DFT results

Task: estimate the PBE0-D3(BJ) result for the gas-phase reaction SEt2 → SEt + Et.
Answer: S-C distance to the leaving ligand in the reactant 1.807 Å, total Wiberg-Mayer bond order to the leaving ligand 1.00, relaxed force constant of the bond that breaks 292 N/m, Bader charge on the leaving ligand in the reactant 0.01 e and electronic dissociation energy to unrelaxed fragments 345 kJ/mol

Task: estimate the rev-vdW-DF2 result for the elementary step Mo(CH₂CHCH₂)₂* + * → Mo(CH₂CHCH₂)* + CH₂CHCH₂* on Mo(110) (remark: this method missed its lab check).
Answer: activation barrier from the adsorbed reactant 1.01 eV

Q: What does rev-vdW-DF2 give for the surface reaction hfac(ads) + H₂O(ads) → Hhfac(ads) + OH(ads) on Ru(0001) (Hhfac: hexafluoroacetylacetone (enol), hfac: hexafluoroacetylacetonate) (remark: not checked against measurements)?
A: The reaction energy (each species adsorbed separately) is -0.06 eV.

Task: estimate the ωB97M(2)//PBE0-D3(BJ) result for the gas-phase reaction In(CH2Ph)Cl2 → InCl2 + CH2Ph (remark: not checked against measurements).
Answer: bond dissociation enthalpy at 298 K 215.7 kJ/mol

Q: What does r2SCAN+rVV10 give for an unsupported (001) thin film of β-phase (C2/m) Ga₂O₃ with a thickness of 6 cation layers (indexed on a 12.2 × 3.0 × 5.8 Å cell, 2×1 cell, with 1 × (O replaced by 2 Cl) on each face per 37 Å² cell) (remark: not checked against measurements)?
A: The surface energy (mean of both faces, relative to the crystal and free HCl and H2O at 0 K) is 0.88 J/m², the energy relative to the bulk β (C2/m) phase and free HCl and H2O at 0 K is 169.9 meV per cation, the energy change from the bare film (per O replaced by 2 Cl, taking up HCl and giving off H2O, negative if favorable) is -2.309 eV, the magnitude of the difference between its faces' vacuum levels is 0.00 eV and the change in ionisation energy from the bare film (from the bulk band edge, mean of both faces) is -1.79 eV.

Task: estimate the LAK on r2SCAN geometries result for an O atom (bonded to 1 Ga and 2 Zn at 1.84 to 1.94 Å) in amorphous In-Ga-Zn oxide (In:Ga:Zn = 1:3:2) (defect-free, quenched sample 2) (remark: such values missed their lab check; a learned potential made the glass).
Answer: quadrupole coupling C_Q of ¹⁷O 3.57 MHz

Task: estimate the HSE06 at r2SCAN's lattice result for phosphorus replacing nitrogen (PN) in wurtzite gallium nitride (P6₃mc) (charge 0, C3v symmetry).
Answer: mean distance from P to 4 Ga neighbours (for the defect's P) 2.204 Å

Q: What does optB88-vdW//rev-vdW-DF2 give for Rh(CH₂CHCHCH₂)* dissociation to Rh(CH₂CHCCH₂)* + H* at the (211) surface of rhodium (remark: the same calculation in rev-vdW-DF2 missed its lab check)?
A: The activation barrier from the adsorbed reactant is 0.86 eV.

Task: estimate the TASK result for an O vacancy with added H near the interface of amorphous Al2O3 on amorphous InGa3Zn2O8 (0.3 Å into the amorphous InGa3Zn2O8 from interface 1) (remark: one site in one model; the glass itself may hold the carrier; the passivant doesn't stay bonded at the defect; includes a wider rearrangement of the stack; its depth differs with its charge; the same calculation in HSE06 missed its lab check).
Answer: transition level above valence band of amorphous InGa3Zn2O8 (+3/+1) 1.77 eV

Q: What does r²SCAN give for an additional molybdenum atom in the amorphous Si₂N₂O matrix (charge +2, Fermi level at mid-gap, mean over cells' lowest sites) (remark: not checked against measurements; a learned potential made the glass; the guest binds to a flaw of the glass in some cells)?
A: The solution energy (against bulk Mo) is 4.30 eV and the solution energy (against a free Mo atom) is -1.31 eV.

Task: estimate the r2SCAN+rVV10 result for a C atom (bonded to N and 2 C; one of 2 alike) of intact adsorbed benzotriazole on Si(100)-p(2×2) (clean, buckled dimers) (coverage 0.85 per nm²).
Answer: bond length C-N 1.36 Å, shortest bond length C-C 1.38 Å, longest bond length C-C 1.48 Å and height above the adsorbate-free surface's top heavy atom 1.8 Å

Q: What does LAK on r2SCAN geometries give for a Ga atom (bonded to 5 O; 3.73 Å from the defect) at an O vacancy (charge 0; the missing O was bonded to 1 Ga and 2 Zn; nearest metals Ga at 1.5 Å, Zn at 1.7 Å, Zn at 1.9 Å, Ga at 2.7 Å and Ga at 2.7 Å) in a-InGaZnO₄ obtained at a quenching rate of 270 K ps⁻¹ (remark: such values missed their lab check; a learned potential made the glass; includes a lasting rearrangement of the glass)?
A: The quadrupole coupling C_Q of ⁷¹Ga is 20.4 MHz.